Crystal, Space group, Method, Result
TaVRe2, Fm-3m, r²SCAN, bulk modulus 295 GPa
orthorhombic CaBe2O3, "Aea2, no. 41", r²SCAN, magnetic moment 0.00 μB per atom
trigonal CdMnS2, "P3m1, no. 156", r²SCAN, density 4.10 g/cm³; energy above competing phases 19 meV/atom; cohesive energy 3.50 eV/atom
hexagonal Rb3NaO, "P63/mmc, no. 194", r²SCAN, magnetic moment 0.00 μB per atom
hexagonal ScCoPb, "P63/mmc, no. 194", r²SCAN, bulk modulus 85 GPa
tetragonal Ta3Mo2N2, "I4/mmm, no. 139", r²SCAN, density 13.81 g/cm³; energy above competing phases 88 meV/atom; cohesive energy 7.15 eV/atom; states at Fermi level 0.40 per eV per atom
trigonal CdNi4Mn7F24, "P312, no. 149", HSE, formation energy -2.69 eV per atom
rhombohedral Cs3TaTe4, "R3c, no. 161", GGA-PBE, calculated least direct gap 1.62 eV
orthorhombic La2AlGe2, "Amm2, no. 38", r²SCAN, "lowest plasma frequency of any direction 1.84 eV; highest plasma frequency of any direction 2.77 eV; root-mean-square Fermi velocity 3.52 10⁵ m/s; resistivity times mean free path 35.5 10⁻¹⁶ Ω m²; resistivity times mean free path, along the best axis 26.1 10⁻¹⁶ Ω m²; resistivity times mean free path, along the worst axis 51.5 10⁻¹⁶ Ω m²"
Na2Nb3O6, P-62m, r²SCAN, volume 12.3 Å³ per atom
orthorhombic Ba3Al4, "Immm, no. 71", r²SCAN, volume 35.6 Å³ per atom
rhombohedral TlZnScTe3, "R3m, no. 160", r²SCAN+rVV10, density 6.36 g/cm³; energy above competing phases 24 meV/atom; cohesive energy 3.50 eV/atom